DFT results

| crystal | space group | case | method | lattice parameter a [Å] | lattice constant b [Å] | c-axis lattice parameter [Å] | mass per unit volume [g/cm^3] | mean NN distance [Å] |
|---|---|---|---|---|---|---|---|---|
| Mn4GaAl3 | Pmmm | no spin | r²SCAN | 2.937 | 4.046 | 8.103 | 6.388 | 2.482 |